Simulation summary

compound	space group	system	functional	conduction band minimum below the vacuum level [eV]	expt.
rhombohedral GaAlNP (11-20) surface	R3m, no. 160	thickness t = 5.3 Å	DFT (LDA)	4.78	-
monoclinic GaAl2P3 (010) surface	Cc, no. 9	thickness t = 11.7 Å	DFT-PBE	4.39	-
rhombohedral Pb2SSe (11-20) surface	R-3m, no. 166	thickness t = 8.6 Å	DFT-PBEsol	3.50	-
orthorhombic tantalum(V) oxide (Ta2O5)	Cmmm, no. 65	(100) face, thickness t = 5.8 Å	DFT-PBE	3.76	Ta2O5 (phase not stated): electron affinity = 3.3 eV